Simulation summary

Pd3Si2 (P-3m1); DFT (r2SCAN); (ρλ)_c: 8.673 10⁻¹⁶ Ω m²
CaPPt (I4_1md); DFT (r2SCAN); (ρλ)_c: 26.03 10⁻¹⁶ Ω m²
YHfZn4 (P4/mmm), on the lattice of YHfCu4; DFT (r2SCAN); (ρλ)_c: 9.051 10⁻¹⁶ Ω m²
cubic titanium carbide, uniaxial strain ∥ [001]: +1.5%; DFT (PBEsol); (ρλ)_c: 23.20 10⁻¹⁶ Ω m²; E_strain: 3.205 meV per atom; σ_uniaxial (tensile > 0): 6.911 GPa; ⟨vF⟩: 5.590 10⁵ m/s
heazlewoodite-type trinickel diselenide; DFT (PBEsol); (ρλ)_c: 18.69 10⁻¹⁶ Ω m²
HfNi2Si2 (I4/mmm), uniaxial strain ∥ [001]: +2%; DFT (r2SCAN); (ρλ)_c: 7.110 10⁻¹⁶ Ω m²; E_strain: 2.817 meV per atom; σ_uniaxial (tensile > 0): 3.477 GPa
C3MoSi2 (I-4m2); DFT (r2SCAN); (ρλ)_c: 29.43 10⁻¹⁶ Ω m²
Pd2RuSc3 (P4/mmm); DFT (r2SCAN); (ρλ)_c: 7.770 10⁻¹⁶ Ω m²
LaRu2Sn2Y (P4mm), lattice parameters set to CaLaRu2Sn2 values; DFT (r2SCAN); (ρλ)_c: 34.03 10⁻¹⁶ Ω m²
SeTi2 (P4/nmm), lattice parameters set to Zr2Se values; DFT (PBEsol); (ρλ)_c: 153.4 10⁻¹⁶ Ω m²
Ni2Si2Zr (I4/mmm); DFT (PBEsol); (ρλ)_c: 7.075 10⁻¹⁶ Ω m²
TiTaZn4 (P4/mmm), on the lattice of TiVZn4; DFT (r2SCAN); (ρλ)_c: 20.83 10⁻¹⁶ Ω m²
BaCu2Mg2 (I4/mmm); DFT (r2SCAN); (ρλ)_c: 14.21 10⁻¹⁶ Ω m²
TiMoSi4 (P4/mmm); DFT (PBEsol); (ρλ)_c: 21.59 10⁻¹⁶ Ω m²
BCo2GeY (I4mm); DFT (r2SCAN); (ρλ)_c: 7.297 10⁻¹⁶ Ω m²
Co2P2Ta (P-3m1), lattice parameters set to ZrCo2P2 values; DFT (r2SCAN); (ρλ)_c: 11.62 10⁻¹⁶ Ω m²
CdLaZnIn2 (I-4m2); DFT (r2SCAN); (ρλ)_c: 23.50 10⁻¹⁶ Ω m²
AuIn2 (P4/mmm); DFT (PBEsol); (ρλ)_c: 12.74 10⁻¹⁶ Ω m²
CuLaNiSi2 (I-4m2); DFT (r2SCAN); (ρλ)_c: 9.578 10⁻¹⁶ Ω m²
Au4CuSi (P4/mmm); DFT (r2SCAN); (ρλ)_c: 10.29 10⁻¹⁶ Ω m²
CoP2RuZr (I-4m2); DFT (r2SCAN); (ρλ)_c: 8.648 10⁻¹⁶ Ω m²
PtGaSi (P4/nmm); DFT (r2SCAN); (ρλ)_c: 13.84 10⁻¹⁶ Ω m²
AgCdTa (P4/nmm); DFT (PBEsol); (ρλ)_c: 20.96 10⁻¹⁶ Ω m²
Al2MgZn2 (I4/mmm); DFT (r2SCAN); (ρλ)_c: 31.37 10⁻¹⁶ Ω m²